First-principles data

| Crystal | Symmetry | System | Method | Polycrystalline longitudinal sound velocity [km s⁻¹] | Polycrystalline transverse sound velocity [km s⁻¹] | Debye characteristic temperature from elastic data [K] |
|---|---|---|---|---|---|---|
| FeRu2Ga | #225 | P = 6 GPa | SevenNet-0 (machine-learned potential) | 4.927 | 1.271 | 183.2 |